Calculated properties

crystal  case  functional  remark  log10 of the equilibrium fractional coverage by the intact molecule, ignoring reactions (250 °C)
bare Cu(111)  tricarbonyl(1,3-cyclohexadiene)ruthenium adsorbed on a full inhibitor layer of aniline (bound by aniline → C6H6N* + ½ H2; 5.4 per nm²), less one molecule per cell,, 1.48 nm² cell, gas at 10 Pa  transition-state theory on r2SCAN+rVV10  not checked against measurements; with estimated vibrations  -10.1
bare amorphous Al<sub>2</sub>O<sub>3</sub> surface  tricarbonyl(trimethylenemethane)ruthenium adsorbed on a full inhibitor layer of (dimethylamino)trimethylsilane (bound by SiMe3(NMe2) → SiC4H12N* + CH3*; 0.9 per nm²), at a gas pressure of 10 Pa, in a 1.11 nm² simulation cell  transition-state theory on HSE06-D3(BJ)//r2SCAN+rVV10  not checked against measurements; one patch of a glass that a learned potential made; with estimated vibrations  -4.7